Simulation summary

Compound  Space group  System  Theory  Remark  Result  observed
YZrF6  Fm-3m  +1.5% uniaxial strain along [110]  DFT-r2SCAN  without LO-TO splitting  top optical phonon 532 cm-1  -
InSe  Pnnm, orthorhombic  -  PBEsol+D3  doubtful: it relaxed to a cell whose proportions differ from the given one's by over 8%  volume 25.2 Å³/atom  -
Ni₆InSb  P-6m2, hexagonal  -  OFR2  -  density of states within about 0.2 eV of the Fermi level 0.708 states/eV per atom  -
LaAg₄Zn  Cmmm, orthorhombic  -  DFT-r2SCAN  -  density 8.558 g/cm³; mean distance to the nearest neighbour 2.816 Å; lattice constant a 5.738 Å; lattice constant b 9.400 Å; lattice constant c 4.574 Å; mean distance from the Ag site to its first shell of neighbours 2.937 Å  -
Ag₂HgGeSe₄  I-42m, tetragonal  -  DFT-PBEsol  -  lowest optical phonon at the zone centre (negative if imaginary) 18.32 cm⁻¹  -
ordered SnSe₁.₂₅S₀.₇₅  Cm, monoclinic  -  SCAN  doubtful: it includes the strain energy of another functional's geometry  energy of mixing from SnS2 and SnSe2 in the Fd-3m structure 5.017 meV/atom  -
ZrNi2P2  I4/mmm  -  DFT-PBEsol  without LO-TO splitting  top optical phonon 447 cm-1  -
Ga₂AlSbAs₂  C222, orthorhombic  -  DFT-PBEsol  doubtful: the cell and its end members may not have kept one structure  energy of mixing from Ga2AlSb3 and Ga2AlAs3 in the F222 structure 27.25 meV/atom  -
AgInGa4TeS3Se4  Cm  -  DFT-PBEsol  -  volume 24.5 Å³/atom  -
Cd₂Zn₂S₃Te  R3m, rhombohedral  -  r²SCAN+D4  -  volume 24.2 Å³/atom  -
Sr₂MgZnN  P4/mmm, tetragonal  -  DFT-PBEsol  -  density 3.970 g/cm³; mean distance to the nearest neighbour 2.565 Å; lattice constant a 5.294 Å; lattice constant c 4.163 Å; mean distance from the Mg site to its 2 nearest neighbours 2.081 Å  -
Cd₄Al₃GaAs₄O₄  P1, triclinic  -  DFT-r2SCAN  -  hole mass (harmonic mean over directions) 0.597 m_e  -
LaSn₂Sb  P4/mmm, tetragonal  -  DFT-PBEsol  -  density of states within about 0.4 eV of the Fermi level 0.639 states/eV per atom  -
W6PbGe2P3  Cmm2  -  OFR2  -  density of states within about 0.4 eV of the Fermi level 0.457 states/eV per atom  -
NaLi2Tl2Br5  Cm  -  DFT-HSE06  -  hole mass (harmonic mean over directions) 0.778 m_e  -
TiGe  P6₃/mmc, hexagonal  -  DFT-PBEsol  -  energy of formation -0.47 eV/atom  -
wurtzite ZnO  P63mc  +1.2% biaxial strain in the (10-10) plane  r²SCAN+D4  -  calculated smallest direct gap 1.178 eV  unstrained ZnO (wurtzite, P63mc): band gap = 3.2 eV
Sr₂Mg₃O₅  Immm, orthorhombic  +1.6% uniaxial strain along [001]  r²SCAN+D3(BJ)-ATM  -  mean electronic relative permittivity 3.438; long-wavelength refractive index (mean over directions) 1.854  -
SrO₃  Aea2, orthorhombic  at 10 GPa  DFT-PBEsol  -  lowest optical phonon at the zone centre (negative if imaginary) 52.59 cm⁻¹; mean electronic relative permittivity 3.302; long-wavelength refractive index (mean over directions) 1.817  -
YbIn₂Sb₂  P-3m1, trigonal  on the lattice of YbCd2Sb2  rVV10  -  density of states within about 0.2 eV of the Fermi level 0.457 states/eV per atom  -
CaPt₃Cu₂  P6/mmm, hexagonal  -  LAK  -  volume 17.7 Å³/atom  -
ZrAu  P4/nmm  -  MACE-MPA-0 (machine-learned potential)  without LO-TO splitting  top optical phonon 198 cm-1  -
V3Co4Zn  R-3m  on the lattice of Ti3Co4Zn  DFT-PBEsol  without LO-TO splitting  top optical phonon 252 cm-1  -
AlB₂P₂As  I-4m2, tetragonal  -1.5% biaxial strain in the (100) plane  DFT-HSE06  -  calculated band gap 1.13 eV  -
HfSiS₄  I4₁/amd, tetragonal  -  BEEF-vdW  -  energy of formation -1.04 eV/atom  -
KAgC₂  P4/mmm, tetragonal  -1.5% biaxial strain in the (110) plane  DFT-HSE06  -  calculated smallest direct gap 3.557 eV; energy relative to the unstrained cell 5.682 meV/atom; mean in-plane stress, positive in tension -2.557 GPa  -
Mg₆IrRh₂Cu₃  C2/m, monoclinic  -  DFT-r2SCAN  without LO-TO splitting  top optical phonon 336 cm-1  -
Cu₃AlS₄  I-42m, tetragonal  -  r²SCAN+D3(BJ)-ATM+SOC  -  density of states within about 0.2 eV of the Fermi level 0.687 states/eV per atom  -
ordered In₀.₄Al₀.₆P  I-4m2, tetragonal  at 3 GPa  DFT-PBEsol  -  volume 21.5 Å³/atom  -
MgZnSn  P6₃mc, hexagonal  -  DFT-r2SCAN  -  resistivity from phonons at 300 K (in the basal plane) 29.19 μΩ cm; resistivity from phonons at 300 K (along c) 28.55 μΩ cm; electron-phonon coupling constant λ 0.483; electrons' mean free path at 300 K 8.533 nm  -
ZrV₂O₄  Imma, orthorhombic  -  DFT-PBEsol  -  energy of formation -2.49 eV/atom  -
2H-YCuO₂  -  -1.6% uniaxial strain along [0001]  PBEsol+U  -  calculated band gap 3.28 eV  unstrained YCuO2 (phase not stated): optical gap = 3.5 eV